compound & space group & case & functional & remark & result \\
\hline
hexagonal close-packed Ni & - & ferromagnetic (11$\bar{2}$0) planes stacked antiferromagnetically & PBEsol & doubtful: the average over energy may be far from the value at the Fermi level itself, and can even change the other way & density of states within about 0.4 eV of the Fermi level 2.226 states/eV per atom \\
ordered Cs$_{0.5}$K$_{0.5}$Cl & No. 166 & under an applied pressure of 2 GPa & PBEsol & - & lowest optical phonon at the zone centre (negative if imaginary) 81.71 cm⁻¹; mean electronic relative permittivity 2.606; long-wavelength refractive index (mean over directions) 1.614; birefringence (extraordinary less ordinary index) 0.009 \\
AlIn$_2$N$_3$ & No. 164 & - & PBE & doubtful & hole mass (harmonic mean over directions) 0.692 m_e \\
LiSbSe2 & I41/amd & +1.5% biaxial strain in the (100) plane, other dimensions held & PBEsol & - & energy relative to the unstrained cell 3.668 meV/atom; mean in-plane stress, positive in tension 1.724 GPa \\
HfTaSe4 & C2/m & - & PBE & doubtful: it includes the strain energy of another functional's geometry & formation energy -1.08 eV per atom \\
Ba$_3$HfTi$_2$O$_9$ & No. 123 & [100]–[001] shear strain: +4.5% & PBEsol & - & energy relative to the unstrained cell 9.550 meV/atom; shear stress 5.146 GPa \\
As$_2$OSe$_2$ & No. 129 & - & PBE+D3(BJ) & - & lattice constant a 3.689 Å; lattice constant c 13.59 Å; density 5.814 g/cm³; mean distance to the nearest neighbour 2.351 Å \\
Sr4AsNbO8 & C2/m & - & SevenNet-l3i5 (machine-learned potential) & - & lowest optical phonon at the zone centre (negative if imaginary) -391.6 cm⁻¹ \\
K$_2$TaNbO$_6$ & No. 123 & - & PBE & - & lattice constant a 5.695 Å; lattice constant c 4.027 Å; density 5.696 g/cm³; mean distance to the nearest neighbour 2.180 Å \\
NaCaSb & P4/nmm & - & PBEsol & - & hole mass (harmonic mean over directions) 1.815 m_e; elastic constant C11 36.92 GPa; elastic constant C12 3.30 GPa; elastic constant C13 15.88 GPa; elastic constant C33 40.17 GPa \\
Ge$_2$SiN$_4$ & No. 9 & [010] axis strained by -3%, remaining dimensions unchanged & PBEsol & - & lowest optical phonon at the zone centre (negative if imaginary) 158.8 cm⁻¹; mean electronic relative permittivity 5.312; long-wavelength refractive index (mean over directions) 2.305 \\
Cu$_6$GaSn & No. 25 & - & r2SCAN & - & computed band gap 0.00 eV \\
CoSnN$_2$ & No. 156 & - & BLYP & - & magnetic moment 0.50 μB per atom \\
SnZr2CGe2 & I-4m2 & -3% biaxial strain in the (001) plane & r2SCAN & - & density of states within about 0.2 eV of the Fermi level 0.405 states/eV per atom; mean in-plane stress, positive in tension -2.178 GPa \\
CoTi$_2$P$_2$Cl$_2$ & No. 8 & - & PET-OMat-S (machine-learned potential) & - & bulk modulus 35 GPa \\
TaSiC$_2$ & No. 186 & [1$\bar{1}$00] axis strained uniaxially by -2.25% & LDA & - & density of states within about 0.2 eV of the Fermi level 0.380 states/eV per atom \\